When substitutional antimony on the mercury site (next to 4 Te) in ordered Cd₀.₅Hg₀.₅Se₀.₂₅Te₀.₇₅ (R3m) (substitution level 1/8) is calculated with PW91 (remark: doubtful: it includes the strain energy of another functional's geometry), the ΔE_sub is 1.09 eV.
When Se substituting for F in PbF2 (R-3m) (under -3% of biaxial strain in the (111) plane, 1 in 16) is calculated with r²SCAN+rVV10 (remark: doubtful: it includes the strain energy of another functional's geometry), the ΔE_sub is 6.43 eV.
We ran DFT (LDA) on substitutional phosphorus on the sulfur site (next to 2 Sn and 1 Ti) in TiSn₃S₈ (R-3m) (substitution level 1/16) (remark: doubtful: it includes the strain energy of another functional's geometry) and found that its ΔE_sub is 2.26 eV.
We ran DFT-PBEsol on substitutional carbon on the nitrogen site (site 1 of 4) in ordered Ga₀.₇₅Al₀.₂₅N (P3m1) (substitution level 1/16) and found that its ΔE_sub is 3.99 eV.
When substitutional zinc on the cobalt site in P2-sodium cobalt oxide (P6₃/mmc) (substitution level 1/8) is calculated with DFT-PBE (remark: doubtful), the ΔE_sub is 0.18 eV.
When substitutional strontium on the sodium site (site 1 of 2) in sodium octafluoroprotactinate (Na₃PaF₈) (I4/mmm) (substitution level 1/6) is calculated with DFT-PBEsol, the ΔE_sub is -1.94 eV.
When Al substituting for Ge in Ni4GeSi3 (R3) (1 in 4) is calculated with DFT-PBE (remark: doubtful: it includes the strain energy of another functional's geometry), the ΔE_sub is -1.43 eV.
We ran DFT (r2SCAN) on substitutional iodine on the selenium site in a sheet of gallium monoselenide (GaSe) (substitution level 1/18) (remark: doubtful) and found that its ΔE_sub is 2.08 eV.
We ran PBE+D3(BJ) on substitutional arsenic on the selenium site in SnWS₃Se (P3m1) ((0001)-oriented, in-plane biaxial strain of -1%, 1 of 4 sites doped) and found that its ΔE_sub is 1.34 eV.
When substitutional aluminum on the tin site in half-Heusler ZrPdSn (substitution level 1/8) is calculated with PET-OMAD-S (machine-learned potential), the ΔE_sub is 0.63 eV.
When P substituting for O in Bi2O2S (I4/mmm) (1 in 10) is calculated with DFT (LDA) (remark: doubtful: it includes the strain energy of another functional's geometry), the ΔE_sub is 6.12 eV.
We ran PET-OMAD-S (machine-learned potential) on substitutional lithium on the zinc site (site 1 of 2) in ordered Cd₀.₅Zn₀.₅S₀.₇₅Se₀.₂₅ (P3m1) (substitution level 1/8) and found that its ΔE_sub is -0.28 eV.
When Ti substituting for V in VMoB4 (Pmmm) (1 in 4) is calculated with DFT-PBE (remark: doubtful: it includes the strain energy of another functional's geometry), the ΔE_sub is -1.16 eV.
We ran r²SCAN+D3(BJ) on substitutional germanium on the antimony site in paraelectric antimony sulphoiodide (Pnma) (substitution level 1/8) and found that its ΔE_sub is 0.91 eV.
We ran SevenNet-0 (machine-learned potential) on substitutional platinum on the nickel site in CoNiSi₄ (P4/mmm) (substitution level 1/4) and found that its ΔE_sub is -0.09 eV.
We ran PBE+D3(BJ) on substitutional boron on the tin site in ordered Sn₀.₃₇₅Si₀.₁₂₅Ge₀.₅ (P-43m) (substitution level 1/12) (remark: doubtful: it includes the strain energy of another functional's geometry) and found that its ΔE_sub is 1.00 eV.
We ran SevenNet-l3i5 (machine-learned potential) on S substituting for P (next to 3 Ga and 1 In) in InGaPAs (Cm) (1 in 8) and found that its ΔE_sub is -0.33 eV.
When substitutional cobalt on the copper site in CuAu-ordered copper indium disulfide (substitution level 1/8) is calculated with PET-OMat-S (machine-learned potential), the ΔE_sub is 0.73 eV.
We ran DFT (LDA) on Te substituting for Se (next to 3 Nb) in NbMoSe4 (P-6m2) (1 in 16) (remark: doubtful: it includes the strain energy of another functional's geometry) and found that its ΔE_sub is 0.79 eV.
We ran DFT-PBE on substitutional calcium on the potassium site in KMgP (Cmme) (ε_biaxial = -4.5%, strain plane (110) in the ordered-cell basis, doping level 1/8) (remark: doubtful: it includes the strain energy of another functional's geometry) and found that its ΔE_sub is 0.70 eV.
We ran DFT-PBEsol on substitutional aluminum on the silicon site (site 2 of 3) in NbSi₃C₄ (P3m1) (substitution level 1/12) and found that its ΔE_sub is 0.53 eV.
We ran rev-vdW-DF2 on Mo substituting for W (site 1 of 4) in W4SeTe7 (Pm) (1 in 8) and found that its ΔE_sub is -0.57 eV.
We ran DFT-PBEsol on P substituting for Se in Cu2ZnSnSe4 (I-42m) (1 in 16) and found that its ΔE_sub is 0.74 eV.
When Sb substituting for S in SnPtSSe3 (P3m1) (1 in 4) is calculated with MACE-MPA-0 (machine-learned potential) (remark: doubtful: it includes the strain energy of another functional's geometry), the ΔE_sub is 1.23 eV.
When substitutional molybdenum on the hafnium site in ordered Hf₀.₂₅Zr₀.₇₅C (Cmmm) ((110)-oriented, in-plane biaxial strain of -2.4%, 1 of 4 sites doped) is calculated with DFT (r2SCAN), the ΔE_sub is 2.01 eV.
When P substituting for Ge in diamond-cubic Ge (Fd-3m) (1 in 32) is calculated with PET-OMat-S (machine-learned potential), the ΔE_sub is 0.17 eV.
When substitutional indium on the silicon site (site 2 of 4) in ordered Ge₀.₅SiSn₀.₅C (P3m1) (substitution level 1/12) is calculated with DFT-PBE (remark: doubtful: it includes the strain energy of another functional's geometry), the ΔE_sub is 1.59 eV.
We ran DFT (r2SCAN) on substitutional indium on the tin site in zinc-blende Sn₀.₅Ge₀.₅ (substitution level 1/16) and found that its ΔE_sub is 0.16 eV.
When Ga substituting for In (5-fold site) in In2S3 (P61) (1 in 12) is calculated with DFT-PBEsol, the ΔE_sub is -0.05 eV.
When Sb substituting for Se in Hf2ZrS5Se (P3m1) (1 in 4) is calculated with DFT (LDA) (remark: doubtful: it includes the strain energy of another functional's geometry), the ΔE_sub is 2.30 eV.
When In substituting for Sn in SnSb2Se2Te2 (R3m) (1 in 4) is calculated with DFT (LDA) (remark: doubtful: it includes the strain energy of another functional's geometry), the ΔE_sub is -0.04 eV.
When substitutional lead on the indium site (site 1 of 2) in ordered In₀.₅Al₀.₅As₀.₂₅Sb₀.₇₅ (R3m) (substitution level 1/8) is calculated with DFT (r2SCAN) (remark: doubtful: it includes the strain energy of another functional's geometry), the ΔE_sub is 1.25 eV.